Crystal, Space group, Case, Functional, Remark, Result
Mg5Ga6O14, Pmma, -, DFT (r2SCAN), -, formation energy per atom -2.45 eV/atom
monoclinic barium carbide (Ba2C3), No. 12, -, r2SCAN+rVV10, -, bulk modulus B 55 GPa
cubic palladium telluride (Pd3Te4), No. 227, NSP calculation, DFT (r2SCAN), -, density 7.75 g/cm3; cohesive energy of the solid 3.39 eV/atom; electronic density of states at the Fermi level N(EF) 0.60 per eV per atom
orthorhombic calcium thulium magnesium sulfide (CaTm5MgS8), No. 71, -, DFT (r2SCAN), -, reflectivity difference ΔR between polarisations at λ = 555 nm 9 points
RhB, P63/mmc, -, DFT (r2SCAN), -, shear modulus μ 114 GPa; Young modulus 302 GPa
orthorhombic CsNaY3O2F9, No. 38, (001)-oriented surface, r2SCAN+rVV10, -, surface formation energy 0.55 J/m2
tetragonal Mg18LuLiSe16S4, No. 83, -, hybrid DFT (HSE06), -, calculated Eg 2.72 eV
rhombohedral potassium aluminum oxide (KAl11O17), No. 160, temperature: 300, "Boltzmann equation in PET-MAD, on a structure that the potential relaxed and DFT didn't", -, "relative coherence contribution to the lattice thermal conductivity at 300 K (BTE, machine-learned potential) 12.86 %; fractional four-phonon scattering rate Γ4/Γ_tot of heat-carrying phonons at 300 K from the Boltzmann transport equation (BTE) using an ML interatomic potential 4.1 %; phonon mean free path at 50% cumulative lattice thermal conductivity at 300 K (BTE, machine-learning potential) 11.8 nm; BTE-calculated a-axis lattice thermal conductivity κL at T = 300 K using a machine learning potential (MLP) 8.05 W/m·K; κL along b at 300 K (BTE, MLIP) 8.05 W/m·K; c-axis phonon thermal conductivity κph at T = 300 K (Boltzmann transport equation, MLFF) 3.34 W/m·K"
rhombohedral sodium yttrium scandium selenide (Na2YScSe4), No. 166, -, "r2SCAN with the gap of HSE06, with independent particles", -, film k at 193 nm 1.48; refractive index n of the film at 193 nm 2.35
monoclinic barium bismuth oxide (BaBi2O4), No. 15, -, r2SCAN+rVV10, -, density 7.08 g/cm3; decomposition energy (negative if stable) 40 meV per atom; cohesive energy of the solid 4.51 eV/atom
monoclinic titanium tantalum oxide (Ti4Ta2O13), No. 15, -, r2SCANh, -, formation energy per atom -3.21 eV/atom
full-Heusler Co2MnAs, -, (111)-oriented surface, DFT (r2SCAN), -, surface formation energy 1.80 J/m2
tetragonal Ca4GeSi3N8, No. 81, -, DFT (r2SCAN), -, formation energy per atom -1.27 eV/atom
rhombohedral Mg3H2O2, No. 166, -, hybrid DFT (HSE06), -, calculated Eg^dir 6.25 eV
layered TiLiO2, -, -, DFT (r2SCAN), the magnetic order is undecided, largest local moment 0.65 μB; μ0M 0.00 T; Fermi-level spin polarization magnitude 0.00 %; energy change from FM to the most stable non-FM ordering -4 meV per magnetic atom
orthorhombic intermetallic ScNiZn, No. 63, "(001)-oriented surface, NSP calculation", DFT (r2SCAN), -, WF 4.08 eV